substitutional Ta at the Co site 0.1 Å below the Co/Si-terminated CoSi(100) surface; rev-vdW-DF2; height of Ta relative to the top atomic plane of the clean surface 0.45 Å; off-center displacement of Ta 0.51 Å; distance from the tantalum atom to its nearest silicon neighbor 2.48 Å; distance from the tantalum atom to its nearest cobalt neighbor 2.84 Å; q_Bader(Ta) 0.71 e; maximum host-atom displacement 0.19 Å
substitutional Ta on one Si site 1.9 Å below the Si-terminated NbSi2(10-12) surface; rev-vdW-DF2; height of Ta relative to the top atomic plane of the clean surface -1.91 Å; off-center displacement of Ta 0.17 Å; distance from the tantalum atom to its nearest niobium neighbor 2.63 Å; distance from the tantalum atom to its nearest silicon neighbor 2.65 Å; q_Bader(Ta) 0.54 e; maximum host-atom displacement 0.66 Å
Ta_Zr in ZrSi2(021) (Si-terminated, site depth 4.3 Å), axes c < a < b; rev-vdW-DF2; height of Ta relative to the top atomic plane of the clean surface -4.37 Å; off-center displacement of Ta 0.07 Å; distance from the tantalum atom to its nearest silicon neighbor 2.67 Å; q_Bader(Ta) 0.91 e; maximum host-atom displacement 0.09 Å
substitutional Ta atom in the top layer of Ru(0001); rev-vdW-DF2; height of Ta relative to the top atomic plane of the clean surface 0.11 Å; off-center displacement of Ta 0.11 Å; distance from the tantalum atom to its nearest ruthenium neighbor 2.66 Å; q_Bader(Ta) 1.08 e; maximum host-atom displacement 0.04 Å
substitutional Ta at the Ir site 0.3 Å below the Al/Ir-terminated IrAl(110) surface; rev-vdW-DF2; height of Ta relative to the top atomic plane of the clean surface -0.16 Å; off-center displacement of Ta 0.09 Å; distance from the tantalum atom to its nearest iridium neighbor 2.64 Å; distance from the tantalum atom to its nearest aluminum neighbor 2.73 Å; q_Bader(Ta) 0.83 e; maximum host-atom displacement 0.36 Å
Ta_Al defect in the first atomic plane of the Al-terminated (001) facet of θ-CuAl2; rev-vdW-DF2; height of Ta relative to the top atomic plane of the clean surface -0.05 Å; off-center displacement of Ta 0.21 Å; distance from the tantalum atom to its nearest aluminum neighbor 2.73 Å; distance from the tantalum atom to its nearest copper neighbor 2.76 Å; q_Bader(Ta) -0.29 e; maximum host-atom displacement 0.94 Å
substitutional Ta atom in the top layer of Pt(111); rev-vdW-DF2; height of Ta relative to the top atomic plane of the clean surface -0.13 Å; off-center displacement of Ta 0.13 Å; distance from the tantalum atom to its nearest platinum neighbor 2.66 Å; q_Bader(Ta) 1.64 e; maximum host-atom displacement 0.08 Å
substitutional Ta at the Rh site 2.3 Å below the Al/Rh-terminated RhAl(110) surface; rev-vdW-DF2; height of Ta relative to the top atomic plane of the clean surface -1.81 Å; off-center displacement of Ta 0.44 Å; distance from the tantalum atom to its nearest rhodium neighbor 2.51 Å; distance from the tantalum atom to its nearest aluminum neighbor 2.73 Å; q_Bader(Ta) 0.60 e; maximum host-atom displacement 0.48 Å
single tantalum solute atom on a substitutional site 5.2 Å below the (110) surface of rhodium; rev-vdW-DF2; height of Ta relative to the top atomic plane of the clean surface -5.25 Å; off-center displacement of Ta 0.02 Å; distance from the tantalum atom to its nearest rhodium neighbor 2.67 Å; q_Bader(Ta) 1.45 e; maximum host-atom displacement 0.08 Å
Ta_Si in CsCl-type RuSi(110) (Ru/Si termination, site depth 2.1 Å); rev-vdW-DF2; height of Ta relative to the top atomic plane of the clean surface -2.05 Å; off-center displacement of Ta 0.06 Å; distance from the tantalum atom to its nearest ruthenium neighbor 2.52 Å; distance from the tantalum atom to its nearest silicon neighbor 2.92 Å; q_Bader(Ta) 1.36 e; maximum host-atom displacement 0.14 Å
single tantalum solute atom on a substitutional site 4.6 Å below the (100) surface of molybdenum; rev-vdW-DF2; height of Ta relative to the top atomic plane of the clean surface -4.59 Å; off-center displacement of Ta 0.01 Å; distance from the tantalum atom to its nearest molybdenum neighbor 2.74 Å; q_Bader(Ta) 0.53 e; maximum host-atom displacement 0.03 Å
Ta_Ir in IrSi(011) (Si-terminated, site depth 0.6 Å), b < a < c setting; rev-vdW-DF2; height of Ta relative to the top atomic plane of the clean surface -0.25 Å; off-center displacement of Ta 0.35 Å; distance from the tantalum atom to its nearest silicon neighbor 2.52 Å; distance from the tantalum atom to its nearest iridium neighbor 2.58 Å; q_Bader(Ta) 1.09 e; maximum host-atom displacement 0.29 Å
Ta in place of one Ni atom 0.7 Å below the Si-terminated NiSi2(111) surface; rev-vdW-DF2; height of Ta relative to the top atomic plane of the clean surface -0.35 Å; off-center displacement of Ta 0.37 Å; distance from the tantalum atom to its nearest silicon neighbor 2.55 Å; q_Bader(Ta) 0.77 e; maximum host-atom displacement 0.49 Å
Ta in place of one Co atom 0.7 Å below the Si-terminated CoSi2(111) surface; rev-vdW-DF2; height of Ta relative to the top atomic plane of the clean surface -0.28 Å; off-center displacement of Ta 0.40 Å; distance from the tantalum atom to its nearest silicon neighbor 2.59 Å; q_Bader(Ta) 0.85 e; maximum host-atom displacement 0.58 Å
substitutional Ta at the Co site 4.1 Å below the Al/Co-terminated CoAl(110) surface; rev-vdW-DF2 (remark: run without spin, though it may be magnetic); height of Ta relative to the top atomic plane of the clean surface -3.94 Å; off-center displacement of Ta 0.20 Å; distance from the tantalum atom to its nearest cobalt neighbor 2.60 Å; distance from the tantalum atom to its nearest aluminum neighbor 2.61 Å; q_Bader(Ta) -0.27 e; maximum host-atom displacement 0.32 Å
substitutional Ta at a lattice site 4.6 Å below the stepped Ir(211) surface; rev-vdW-DF2; height of Ta relative to the top atomic plane of the clean surface -4.58 Å; off-center displacement of Ta 0.02 Å; distance from the tantalum atom to its nearest iridium neighbor 2.72 Å; q_Bader(Ta) 1.54 e; maximum host-atom displacement 0.05 Å
Ta_Ru in RuAl(100) (Al-terminated, site depth 4.3 Å); rev-vdW-DF2; height of Ta relative to the top atomic plane of the clean surface -4.33 Å; off-center displacement of Ta 0.03 Å; distance from the tantalum atom to its nearest aluminum neighbor 2.74 Å; distance from the tantalum atom to its nearest ruthenium neighbor 2.76 Å; q_Bader(Ta) 0.61 e; maximum host-atom displacement 0.19 Å
Ta in place of one Si atom 0.6 Å below the Si-terminated hexagonal MoSi2(10-11) surface; rev-vdW-DF2; height of Ta relative to the top atomic plane of the clean surface -0.27 Å; off-center displacement of Ta 0.32 Å; distance from the tantalum atom to its nearest silicon neighbor 2.66 Å; distance from the tantalum atom to its nearest molybdenum neighbor 2.73 Å; q_Bader(Ta) 0.74 e; maximum host-atom displacement 0.13 Å